Computed values

[r2SCAN] Mo3W2Nb (space group Cmmm): density of states at the Fermi energy including spin-orbit interaction = 0.43 per eV per atom
[r2SCAN] Ca3Sn5 (space group Cmcm): density of states at the Fermi energy including spin-orbit interaction = 0.37 per eV per atom
[r2SCAN] Al8Au5La2Si2 (space group Cmmm): density of states at the Fermi energy including spin-orbit interaction = 0.33 per eV per atom
[r2SCAN] HfTa5Mn4 (space group P4/mmm): density of states at the Fermi energy including spin-orbit interaction = 0.49 per eV per atom, atomisation energy per atom including spin-orbit effects = 5.72 eV/atom
[r2SCAN+rVV10] Bi4Sc3Sr2 (space group P21/c): density of states at the Fermi energy including spin-orbit interaction = 0.47 per eV per atom
[r2SCAN+rVV10] SnMnNiTe3 (space group Cmcm): density of states at the Fermi energy including spin-orbit interaction = 0.35 per eV per atom
[r2SCAN] MnRh12Ir3 (space group P4/mmm): density of states at the Fermi energy including spin-orbit interaction = 1.08 per eV per atom, atomisation energy per atom including spin-orbit effects = 5.41 eV/atom
[r2SCAN] Au11PtBa (space group C2/m): density of states at the Fermi energy including spin-orbit interaction = 0.28 per eV per atom
[r2SCAN] Ti2Sb (space group I4/mmm): density of states at the Fermi energy including spin-orbit interaction = 0.64 per eV per atom
[r2SCAN+rVV10] Sc3Te4 (space group Pbam): density of states at the Fermi energy including spin-orbit interaction = 0.35 per eV per atom
[r2SCAN] Ga7Au3La (space group R-3c): density of states at the Fermi energy including spin-orbit interaction = 0.20 per eV per atom
[r2SCAN+rVV10] BiRhBa2N (space group P4/mmm): density of states at the Fermi energy including spin-orbit interaction = 0.36 per eV per atom
[r2SCAN] LaYAu2Ge2 (space group P3m1): density of states at the Fermi energy including spin-orbit interaction = 0.15 per eV per atom
[r2SCAN+rVV10] In3Te4 (space group P-43m): density of states at the Fermi energy including spin-orbit interaction = 0.51 per eV per atom
[r2SCAN] Ir3ZrMg2 (space group Cmmm): density of states at the Fermi energy including spin-orbit interaction = 0.25 per eV per atom, atomisation energy per atom including spin-orbit effects = 5.37 eV/atom
[r2SCAN] Al2Au4Cu3 (space group C2/m): density of states at the Fermi energy including spin-orbit interaction = 0.28 per eV per atom
[r2SCAN] Ir2Rh (space group P4/mmm): density of states at the Fermi energy including spin-orbit interaction = 0.97 per eV per atom, atomisation energy per atom including spin-orbit effects = 6.03 eV/atom
[r2SCAN] Ir3TmB2 (space group P6/mmm): density of states at the Fermi energy including spin-orbit interaction = 0.32 per eV per atom
[r2SCAN] AuCu4Zr (space group F-43m): density of states at the Fermi energy including spin-orbit interaction = 0.62 per eV per atom
[r2SCAN] Ga5Ir6Ti (space group Immm): density of states at the Fermi energy including spin-orbit interaction = 0.28 per eV per atom
[r2SCAN] PtCo2Y3 (space group P4/mmm): density of states at the Fermi energy including spin-orbit interaction = 0.37 per eV per atom, atomisation energy per atom including spin-orbit effects = 4.94 eV/atom
[r2SCAN] Pt2LaCaSi2 (space group P-3m1): density of states at the Fermi energy including spin-orbit interaction = 0.69 per eV per atom, atomisation energy per atom including spin-orbit effects = 5.35 eV/atom
[r2SCAN] Pt9ZrHf2 (space group P4/mmm): density of states at the Fermi energy including spin-orbit interaction = 0.05 per eV per atom, atomisation energy per atom including spin-orbit effects = 6.43 eV/atom
[r2SCAN] Pt6MgB3 (space group Cm): density of states at the Fermi energy including spin-orbit interaction = 0.25 per eV per atom, atomisation energy per atom including spin-orbit effects = 5.50 eV/atom